Co5Ta3Ti3W [#44]
functional: r²SCAN
remark: doubtful: it includes the strain energy of another functional's geometry
energy of mixing from Ti6WCo5 and Ta6WCo5 in the Immm structure: 10.51 meV/atom